{"compound": "Ba2ZrSe2S2", "space_group": "I4/mmm", "method": "r²SCAN+rVV10", "mean Bader charge (Ba) [e]": 1.50, "mean Bader charge (Zr) [e]": 2.15, "mean Bader charge (Se) [e]": -1.30, "mean Bader charge (S) [e]": -1.28}
{"compound": "CdI2-type cobalt(II) bromide", "method": "r²SCAN+U+rVV10", "mean Bader charge (Co) [e]": 1.13, "mean Bader charge (Br) [e]": -0.57}